## Hf2Zr4CN5 in No. 12
WC results
remark: doubtful: it includes the strain energy of another functional's geometry
ΔE_mix vs. C2/m Hf6CN5 and C2/m Zr6CN5: -7.093 meV per atom